Q: What does r2SCAN give for an In atom (bonded to 5 O; 3.72 Å from the defect) at interstitial H (charge -1; as H on metal; nearest metals In at 1.8 Å, In at 2.9 Å, Zn at 3.3 Å, In at 3.4 Å and Zn at 3.5 Å) in amorphous InGaZnO4 of low density (5.24 g/cm³) (remark: not checked against measurements; a learned potential made the glass; usually not the lowest form at this charge; without the cell's charged background, about 0.2 eV higher per unit of positive charge; with the core hole its sign may differ)?
A: The initial-state contribution to the In 1s binding energy shift from the average over In atoms in the defect-free film is -0.16 eV and the change in the atom's initial-state In 1s binding energy on introducing the defect is -0.12 eV.

Task: estimate the r2SCAN result for an In atom (bonded to 5 O; 3.10 Å from the defect) at interstitial H (charge -1; as H on metal; nearest metals In at 1.9 Å, In at 2.0 Å, In at 2.9 Å, In at 3.1 Å and In at 3.1 Å) in am-In2O3 (remark: not checked against measurements; a learned potential made the glass; usually not the lowest form at this charge; without the cell's charged background, about 0.2 eV higher per unit of positive charge; with the core hole its sign may differ).
Answer: initial-state contribution to the In 1s binding energy shift from the average over In atoms in the defect-free film 0.74 eV and change in the atom's initial-state In 1s binding energy on introducing the defect 0.33 eV

Q: What does r2SCAN give for an In atom (bonded to 6 O; 3.74 Å from the defect) at interstitial H (charge -1; as H on metal; nearest metals In at 1.9 Å, In at 2.3 Å, In at 2.9 Å, Ga at 3.1 Å and Ga at 3.4 Å) in amorphous multicomponent oxide with In, Ga and Zn cations in a mole ratio of 10:1:1 (remark: not checked against measurements; a learned potential made the glass; usually not the lowest form at this charge; without the cell's charged background, about 0.2 eV higher per unit of positive charge; with the core hole its sign may differ)?
A: The initial-state contribution to the In 1s binding energy shift from the average over In atoms in the defect-free film is -0.10 eV and the change in the atom's initial-state In 1s binding energy on introducing the defect is -0.08 eV.

Task: estimate the r2SCAN result for an In atom (neighbours O at 2.08, 2.17, 2.18, 2.25, 2.27 and 2.36 Å; nearest metal Ga at 3.17 Å) in a-In-Ga-O (cation ratio In:Ga = 1:2) (defect-free, quenched sample 1) (remark: not checked against measurements; a learned potential made the glass).
Answer: initial-state contribution to the In 1s binding energy shift from the average over In atoms in the defect-free film 0.33 eV